crystal; symmetry; system; theory; remark; result
NiPd; P-6m2; -; r²SCAN; -; "site magnetic moment (max.) 0.97 μB; saturation magnetization 0.52 T; abs(P(EF)) 82 %; ferromagnetic stabilization energy relative to the lowest competing magnetic order 30 meV per magnetic atom"
monoclinic Rh4Sb3As; Pm; -; r²SCAN; -; mean atomic volume 17.9 Å³ per atom
cubic Li2CdGe; Fm-3m; -; r2SCAN+D4; -; "crystal density 5.15 g/cm³; energy above the lowest-energy combination of other phases 69 meV/atom; DOS(EF) 0.31 per eV per atom"
hexagonal Mg19SiN10S2; P63/mmc; (0001) surface plane; r²SCAN; may be polar; surface energy per unit area 1.28 J m-2